{"compound": "H3O⁺-mediated Si–N bond hydrolysis in Si(CH2SiH3)(OH)2–NHSiH3 (SiCN cluster model) in aqueous solution", "system": "3 further explicit waters, etchant at 1 mol/L, associative path", "method": "ωB97M-V/SMD//B3LYP-D4", "remark": "this method missed its lab check; ωB97M-V's Si-N barriers are far below those from measured etch rates", "gas-phase electronic part of the Gibbs energy barrier at 25 °C [kJ/mol]": -92.3, "continuum solvation part of the Gibbs energy barrier at 25 °C [kJ/mol]": 61.7, "zero-point part of the Gibbs energy barrier at 25 °C [kJ/mol]": 13.3, "thermal enthalpy part of the Gibbs energy barrier at 25 °C [kJ/mol]": -6.7, "entropic (-TΔS) part of the Gibbs energy barrier at 25 °C [kJ/mol]": 68.9}
{"compound": "aqueous PO(OH)2-OSi(OH)3 + HF reaction (P–O cleavage, cluster model of phosphosilicate glass)", "system": "3 further explicit waters, etchant at 1 mol/L, associative path", "method": "ωB97M-V/SMD//B3LYP-D4", "remark": "this method missed its lab check", "gas-phase electronic part of the Gibbs energy barrier at 25 °C [kJ/mol]": 37.8, "continuum solvation part of the Gibbs energy barrier at 25 °C [kJ/mol]": 62.2, "zero-point part of the Gibbs energy barrier at 25 °C [kJ/mol]": 3.4, "thermal enthalpy part of the Gibbs energy barrier at 25 °C [kJ/mol]": -2.0, "entropic (-TΔS) part of the Gibbs energy barrier at 25 °C [kJ/mol]": 4.6}
{"compound": "hydrolytic Si–O cleavage facilitated by aqueous H2PO4⁻ in a Si(OSiH3)2F-OSiH3 cluster representing SiO2", "system": "3 further explicit waters, etchant at 1 mol/L, associative path", "method": "ωB97M-V/SMD//B3LYP-D4", "remark": "this method missed its lab check", "gas-phase electronic part of the Gibbs energy barrier at 25 °C [kJ/mol]": -36.4, "continuum solvation part of the Gibbs energy barrier at 25 °C [kJ/mol]": 22.3, "zero-point part of the Gibbs energy barrier at 25 °C [kJ/mol]": 6.3, "thermal enthalpy part of the Gibbs energy barrier at 25 °C [kJ/mol]": -1.8, "entropic (-TΔS) part of the Gibbs energy barrier at 25 °C [kJ/mol]": 61.9}
{"compound": "aqueous oxidation of the Si-Si bond of SiH-Si across the dimer of a nine-atom cage cut from Si(100) and capped with H (a cluster model of silicon) by peracetic acid", "system": "3 further explicit waters, etchant at 1 mol/L, one-step oxidation", "method": "ωB97M-V/SMD//B3LYP-D4", "remark": "this method missed its lab check", "gas-phase electronic part of the Gibbs energy barrier at 25 °C [kJ/mol]": 102.5, "continuum solvation part of the Gibbs energy barrier at 25 °C [kJ/mol]": -45.6, "zero-point part of the Gibbs energy barrier at 25 °C [kJ/mol]": -2.7, "thermal enthalpy part of the Gibbs energy barrier at 25 °C [kJ/mol]": 0.1, "entropic (-TΔS) part of the Gibbs energy barrier at 25 °C [kJ/mol]": 56.7}
{"compound": "the aqueous cleavage of the Ge-Sn bond of GeH2(OH)-SnH3 (a cluster model of GeSn) by F⁻", "system": "3 further explicit waters, etchant at 1 mol/L, direct path with no adduct", "method": "ωB97M-V/SMD//B3LYP-D4", "remark": "this method missed its lab check", "gas-phase electronic part of the Gibbs energy barrier at 25 °C [kJ/mol]": -9.7, "continuum solvation part of the Gibbs energy barrier at 25 °C [kJ/mol]": 83.6, "zero-point part of the Gibbs energy barrier at 25 °C [kJ/mol]": -2.1, "thermal enthalpy part of the Gibbs energy barrier at 25 °C [kJ/mol]": -3.9, "entropic (-TΔS) part of the Gibbs energy barrier at 25 °C [kJ/mol]": 61.6}
{"compound": "Ge–H bond-breaking reaction between the OH⁻ anion and the Ge model cluster Ge(GeH3)2F-H with water as solvent", "system": "3 further explicit waters, etchant at 1 mol/L, associative path", "method": "ωB97M-V/SMD//B3LYP-D4", "remark": "this method missed its lab check; rough, as its top isn't a saddle; ωB97M-V's barriers for Ge and SiGe are far above those from measured etch rates", "gas-phase electronic part of the Gibbs energy barrier at 25 °C [kJ/mol]": 110.2, "continuum solvation part of the Gibbs energy barrier at 25 °C [kJ/mol]": -0.6, "zero-point part of the Gibbs energy barrier at 25 °C [kJ/mol]": -12.6, "thermal enthalpy part of the Gibbs energy barrier at 25 °C [kJ/mol]": -2.1, "entropic (-TΔS) part of the Gibbs energy barrier at 25 °C [kJ/mol]": 3.4}
{"compound": "the aqueous cleavage of the Zr-O bond of Zr(OH)3-OSi(OH)3 (a cluster model of a silicate of Zr) by HCl", "system": "3 further explicit waters, etchant at 1 mol/L, its parts already together, a path on which the metal first binds the new group", "method": "ωB97M-V/SMD//B3LYP-D4", "remark": "this method missed its lab check; the vibrations don't confirm a saddle; the metal has fewer neighbors than in many solids, so may react far more easily than its film; the metal may hold too few waters; ωB97M-V's barriers on metals are below measured ones; forms with a further bridge, which can be much lower, were left out", "gas-phase electronic part of the Gibbs energy barrier at 25 °C [kJ/mol]": -14.8, "continuum solvation part of the Gibbs energy barrier at 25 °C [kJ/mol]": 77.8, "zero-point part of the Gibbs energy barrier at 25 °C [kJ/mol]": 2.0, "thermal enthalpy part of the Gibbs energy barrier at 25 °C [kJ/mol]": -5.6, "entropic (-TΔS) part of the Gibbs energy barrier at 25 °C [kJ/mol]": 11.1}
{"compound": "the aqueous cleavage of the Ge-O bond of Ge(OH)3-OSi(OH)3 (a cluster model of SiGe's oxide) by H3PO4", "system": "3 further explicit waters, etchant at 1 mol/L, associative path", "method": "ωB97M-V/SMD//B3LYP-D4", "remark": "this method missed its lab check", "gas-phase electronic part of the Gibbs energy barrier at 25 °C [kJ/mol]": -140.3, "continuum solvation part of the Gibbs energy barrier at 25 °C [kJ/mol]": 110.3, "zero-point part of the Gibbs energy barrier at 25 °C [kJ/mol]": 4.0, "thermal enthalpy part of the Gibbs energy barrier at 25 °C [kJ/mol]": -7.1, "entropic (-TΔS) part of the Gibbs energy barrier at 25 °C [kJ/mol]": 74.1}
{"compound": "HF-mediated Si–N bond cleavage in the Si(NHSiH3)2(NH2)-NHSiH3 cluster model of SiN_x in water", "system": "3 further explicit waters, etchant at 1 mol/L, associative path", "method": "ωB97M-V/SMD//B3LYP-D4", "remark": "this method missed its lab check; probably overstates the barrier, as another protonated group would leave first; ωB97M-V's Si-N barriers are far below those from measured etch rates", "gas-phase electronic part of the Gibbs energy barrier at 25 °C [kJ/mol]": 63.1, "continuum solvation part of the Gibbs energy barrier at 25 °C [kJ/mol]": 17.4, "zero-point part of the Gibbs energy barrier at 25 °C [kJ/mol]": -12.2, "thermal enthalpy part of the Gibbs energy barrier at 25 °C [kJ/mol]": -3.0, "entropic (-TΔS) part of the Gibbs energy barrier at 25 °C [kJ/mol]": 5.7}
{"compound": "aqueous oxidation of the Si-Si bond of SiH2-Si on an edge of a ten-atom cage cut from silicon and capped with H, as on a (100) face (a cluster model of silicon) by peracetic acid", "system": "3 further explicit waters, etchant at 1 mol/L, one-step oxidation", "method": "ωB97M-V/SMD//B3LYP-D4", "remark": "this method missed its lab check", "gas-phase electronic part of the Gibbs energy barrier at 25 °C [kJ/mol]": 131.1, "continuum solvation part of the Gibbs energy barrier at 25 °C [kJ/mol]": -60.6, "zero-point part of the Gibbs energy barrier at 25 °C [kJ/mol]": -1.4, "thermal enthalpy part of the Gibbs energy barrier at 25 °C [kJ/mol]": 3.1, "entropic (-TΔS) part of the Gibbs energy barrier at 25 °C [kJ/mol]": 48.4}
{"compound": "cleavage by OH⁻ in water of the Si–N bond of a corner Si(OH)-NH unit in the silicon nitride cage cluster Si4(NH)6 with its remaining corners capped by H", "system": "3 further explicit waters, etchant at 1 mol/L, associative path", "method": "ωB97M-V/SMD//B3LYP-D4", "remark": "this method missed its lab check; ωB97M-V's Si-N barriers are far below those from measured etch rates", "gas-phase electronic part of the Gibbs energy barrier at 25 °C [kJ/mol]": 51.4, "continuum solvation part of the Gibbs energy barrier at 25 °C [kJ/mol]": 9.8, "zero-point part of the Gibbs energy barrier at 25 °C [kJ/mol]": -3.4, "thermal enthalpy part of the Gibbs energy barrier at 25 °C [kJ/mol]": -1.2, "entropic (-TΔS) part of the Gibbs energy barrier at 25 °C [kJ/mol]": 2.5}
{"compound": "aqueous cleavage of the Si-Si bond of Si(BH3⁻)(SiH3)(OH)-SiH3 (a cluster model of silicon with boron) by water", "system": "3 further explicit waters, in pure water, direct path with no adduct", "method": "ωB97M-V/SMD//B3LYP-D4", "remark": "this method missed its lab check", "gas-phase electronic part of the Gibbs energy barrier at 25 °C [kJ/mol]": 69.2, "continuum solvation part of the Gibbs energy barrier at 25 °C [kJ/mol]": -5.2, "zero-point part of the Gibbs energy barrier at 25 °C [kJ/mol]": 2.0, "thermal enthalpy part of the Gibbs energy barrier at 25 °C [kJ/mol]": -0.9, "entropic (-TΔS) part of the Gibbs energy barrier at 25 °C [kJ/mol]": 45.1}
{"compound": "the aqueous cleavage of the Si-O bond of Si(OH)2F-OSi(OH)3 (a cluster model of SiO2) by F⁻", "system": "3 further explicit waters, etchant at 1 mol/L, associative path", "method": "ωB97M-V/SMD//B3LYP-D4", "remark": "this method missed its lab check", "gas-phase electronic part of the Gibbs energy barrier at 25 °C [kJ/mol]": 47.2, "continuum solvation part of the Gibbs energy barrier at 25 °C [kJ/mol]": 24.2, "zero-point part of the Gibbs energy barrier at 25 °C [kJ/mol]": -6.1, "thermal enthalpy part of the Gibbs energy barrier at 25 °C [kJ/mol]": -1.2, "entropic (-TΔS) part of the Gibbs energy barrier at 25 °C [kJ/mol]": 1.2}
{"compound": "the aqueous cleavage of the Si-N bond of Si(OH)3-NH2 (a cluster model of silicon nitride) by HF with H3PO4", "system": "3 further explicit waters, etchant at 1 mol/L, its parts already together, associative path", "method": "ωB97M-V/SMD//B3LYP-D4", "remark": "this method missed its lab check; ωB97M-V's Si-N barriers are far below those from measured etch rates", "gas-phase electronic part of the Gibbs energy barrier at 25 °C [kJ/mol]": 53.3, "continuum solvation part of the Gibbs energy barrier at 25 °C [kJ/mol]": -13.1, "zero-point part of the Gibbs energy barrier at 25 °C [kJ/mol]": -12.2, "thermal enthalpy part of the Gibbs energy barrier at 25 °C [kJ/mol]": 2.5, "entropic (-TΔS) part of the Gibbs energy barrier at 25 °C [kJ/mol]": -5.9}
{"compound": "aqueous-phase scission of the tantalum–oxygen bond in TaO(OH)2-OTaO(OH)2 (a molecular model for Ta2O5) by H2O2 (whose oxygen–oxygen bond stays intact)", "system": "3 further explicit waters, etchant at 1 mol/L, a path on which the metal first binds the new group", "method": "ωB97M-V/SMD//B3LYP-D4", "remark": "this method missed its lab check; the metal has fewer neighbors than in many solids, so may react far more easily than its film; the metal may hold too few waters; ωB97M-V's barriers on metals are below measured ones; forms with a further bridge, which can be much lower, were left out", "gas-phase electronic part of the Gibbs energy barrier at 25 °C [kJ/mol]": 61.5, "continuum solvation part of the Gibbs energy barrier at 25 °C [kJ/mol]": 6.5, "zero-point part of the Gibbs energy barrier at 25 °C [kJ/mol]": -4.9, "thermal enthalpy part of the Gibbs energy barrier at 25 °C [kJ/mol]": -0.5, "entropic (-TΔS) part of the Gibbs energy barrier at 25 °C [kJ/mol]": -0.6}
{"compound": "water attack on SiCl(OH)2-Cl with Si–Cl bond rupture in aqueous media", "system": "3 further explicit waters, in pure water, associative path", "method": "ωB97M-V/SMD//B3LYP-D4", "remark": "this method missed its lab check", "gas-phase electronic part of the Gibbs energy barrier at 25 °C [kJ/mol]": 29.9, "continuum solvation part of the Gibbs energy barrier at 25 °C [kJ/mol]": -50.9, "zero-point part of the Gibbs energy barrier at 25 °C [kJ/mol]": 10.1, "thermal enthalpy part of the Gibbs energy barrier at 25 °C [kJ/mol]": -0.5, "entropic (-TΔS) part of the Gibbs energy barrier at 25 °C [kJ/mol]": 45.2}
{"compound": "the aqueous cleavage of the Si-O bond of Si(OSiH3)F2-OSiH3 (a cluster model of SiO2) by H2SO4", "system": "3 further explicit waters, etchant at 1 mol/L, its parts already together, associative path", "method": "ωB97M-V/SMD//B3LYP-D4", "remark": "this method missed its lab check", "gas-phase electronic part of the Gibbs energy barrier at 25 °C [kJ/mol]": -23.9, "continuum solvation part of the Gibbs energy barrier at 25 °C [kJ/mol]": 20.5, "zero-point part of the Gibbs energy barrier at 25 °C [kJ/mol]": 11.0, "thermal enthalpy part of the Gibbs energy barrier at 25 °C [kJ/mol]": -1.9, "entropic (-TΔS) part of the Gibbs energy barrier at 25 °C [kJ/mol]": 64.9}
{"compound": "Ge-H oxidation of Ge(GeH3)2(OH)-H (Ge cluster model) by CH3COOOH(aq)", "system": "3 further explicit waters, etchant at 1 mol/L, one-step oxidation", "method": "ωB97M-V/SMD//B3LYP-D4", "remark": "this method missed its lab check; B3LYP-D4 and ωB97M-V disagree, so the saddle may be misplaced; probably too high, as this functional overestimates saddles with a long O-O bond; ωB97M-V's barriers for Ge and SiGe are far above those from measured etch rates", "gas-phase electronic part of the Gibbs energy barrier at 25 °C [kJ/mol]": 61.7, "continuum solvation part of the Gibbs energy barrier at 25 °C [kJ/mol]": 3.2, "zero-point part of the Gibbs energy barrier at 25 °C [kJ/mol]": -1.5, "thermal enthalpy part of the Gibbs energy barrier at 25 °C [kJ/mol]": 1.6, "entropic (-TΔS) part of the Gibbs energy barrier at 25 °C [kJ/mol]": 49.5}
{"compound": "OH⁻-induced rupture of the Ge–H bond of Ge(OH)3-H in aqueous media", "system": "3 further explicit waters, etchant at 1 mol/L, associative path", "method": "ωB97M-V/SMD//B3LYP-D4", "remark": "this method missed its lab check; ωB97M-V's barriers for Ge and SiGe are far above those from measured etch rates", "gas-phase electronic part of the Gibbs energy barrier at 25 °C [kJ/mol]": -39.4, "continuum solvation part of the Gibbs energy barrier at 25 °C [kJ/mol]": 73.9, "zero-point part of the Gibbs energy barrier at 25 °C [kJ/mol]": 6.6, "thermal enthalpy part of the Gibbs energy barrier at 25 °C [kJ/mol]": -3.8, "entropic (-TΔS) part of the Gibbs energy barrier at 25 °C [kJ/mol]": 55.8}
{"compound": "the aqueous cleavage of the Si-N bond of SiCl(OH)2-NHSiH3 (a cluster model of nitride with leftover Cl) by water", "system": "3 further explicit waters, in pure water, associative path", "method": "ωB97M-V/SMD//B3LYP-D4", "remark": "this method missed its lab check; ωB97M-V's Si-N barriers are far below those from measured etch rates", "gas-phase electronic part of the Gibbs energy barrier at 25 °C [kJ/mol]": 31.5, "continuum solvation part of the Gibbs energy barrier at 25 °C [kJ/mol]": -41.7, "zero-point part of the Gibbs energy barrier at 25 °C [kJ/mol]": 15.9, "thermal enthalpy part of the Gibbs energy barrier at 25 °C [kJ/mol]": -5.2, "entropic (-TΔS) part of the Gibbs energy barrier at 25 °C [kJ/mol]": 56.3}
{"compound": "the aqueous cleavage of the Si-Si bond of SiH2(OH)-SiH2SiH3 (a cluster model of silicon) by F⁻", "system": "3 further explicit waters, etchant at 1 mol/L, associative path", "method": "ωB97M-V/SMD//B3LYP-D4", "remark": "this method missed its lab check", "gas-phase electronic part of the Gibbs energy barrier at 25 °C [kJ/mol]": -118.1, "continuum solvation part of the Gibbs energy barrier at 25 °C [kJ/mol]": 93.9, "zero-point part of the Gibbs energy barrier at 25 °C [kJ/mol]": 11.5, "thermal enthalpy part of the Gibbs energy barrier at 25 °C [kJ/mol]": -3.6, "entropic (-TΔS) part of the Gibbs energy barrier at 25 °C [kJ/mol]": 61.5}
{"compound": "reaction of the OH⁻ anion with Si(OH)3–OSiH3 (model compound for SiO2) that cleaves the Si–O linkage in water", "system": "3 further explicit waters, etchant at 1 mol/L, associative path", "method": "ωB97M-V/SMD//B3LYP-D4", "remark": "this method missed its lab check", "gas-phase electronic part of the Gibbs energy barrier at 25 °C [kJ/mol]": 28.3, "continuum solvation part of the Gibbs energy barrier at 25 °C [kJ/mol]": 23.1, "zero-point part of the Gibbs energy barrier at 25 °C [kJ/mol]": -1.5, "thermal enthalpy part of the Gibbs energy barrier at 25 °C [kJ/mol]": -2.6, "entropic (-TΔS) part of the Gibbs energy barrier at 25 °C [kJ/mol]": 8.1}
{"compound": "HF attack on cluster-modeled low-k organosilicate (Si(OH)3-CH3) in water with Si-C bond rupture", "system": "3 further explicit waters, etchant at 1 mol/L, associative path", "method": "ωB97M-V/SMD//B3LYP-D4", "remark": "this method missed its lab check", "gas-phase electronic part of the Gibbs energy barrier at 25 °C [kJ/mol]": 101.7, "continuum solvation part of the Gibbs energy barrier at 25 °C [kJ/mol]": 3.5, "zero-point part of the Gibbs energy barrier at 25 °C [kJ/mol]": 4.1, "thermal enthalpy part of the Gibbs energy barrier at 25 °C [kJ/mol]": -2.5, "entropic (-TΔS) part of the Gibbs energy barrier at 25 °C [kJ/mol]": 54.2}
{"compound": "Si(NH2)(OH)2-OSiH3 + F⁻ reaction in water (Si–O cleavage, silicon oxynitride cluster model)", "system": "3 further explicit waters, etchant at 1 mol/L, associative path", "method": "ωB97M-V/SMD//B3LYP-D4", "remark": "this method missed its lab check", "gas-phase electronic part of the Gibbs energy barrier at 25 °C [kJ/mol]": -101.4, "continuum solvation part of the Gibbs energy barrier at 25 °C [kJ/mol]": 84.5, "zero-point part of the Gibbs energy barrier at 25 °C [kJ/mol]": 14.6, "thermal enthalpy part of the Gibbs energy barrier at 25 °C [kJ/mol]": -6.1, "entropic (-TΔS) part of the Gibbs energy barrier at 25 °C [kJ/mol]": 69.4}